Simulation summary

Rb₃NaMn₂Br₉ [P3̄m1] / r2SCAN+U+rVV10 / size of the Mn NMR quadrupolar coupling C_Q 4.48 MHz / highest ν_NQR(Mn) 1.34 MHz
Sr2Ru2GeSi [P4mm] / r2SCAN / size of the Ge NMR quadrupolar coupling C_Q 9.36 MHz / highest ν_NQR(Ge) 1.56 MHz / electric field gradient (EFG) V_zz at silicon nuclei 2.12 ×10²¹ V/m² / η of the EFG at Si 0.00
BaNiPdGe2 [I-4m2] / r2SCAN / size of the Pd NMR quadrupolar coupling C_Q 77.3 MHz / highest ν_NQR(Pd) 23.2 MHz / electric field gradient (EFG) V_zz at germanium nuclei 7.79 ×10²¹ V/m² / η of the EFG at Ge 0.20 / size of the Ge NMR quadrupolar coupling C_Q 36.9 MHz / highest ν_NQR(Ge) 6.13 MHz
Nb₂V₃Al [P6₃/mmc] / r2SCAN / size of the V NMR quadrupolar coupling C_Q 4.46 MHz / highest ν_NQR(V) 0.954 MHz / electric field gradient (EFG) V_zz at aluminum nuclei -0.84 ×10²¹ V/m² / η of the EFG at Al 0.00 / size of the Al NMR quadrupolar coupling C_Q 2.98 MHz / highest ν_NQR(Al) 0.895 MHz